{"compound": "KYS2", "space_group": "P63/mmc", "method": "DD-r²SCANH", "calculated lowest direct bandgap [eV]": 4.718}
{"compound": "Cr5 Mo3", "space_group": "P4/mmm", "method": "DFT (PBEsol)", "C44 [GPa]": 90.14, "Poisson's ratio (Voigt–Reuss–Hill average)": 0.321, "polycrystalline longitudinal sound velocity [km/s]": 6.915, "transverse elastic wave velocity in the polycrystal [km/s]": 3.553, "Debye temperature from elastic wave velocities [K]": 506.6}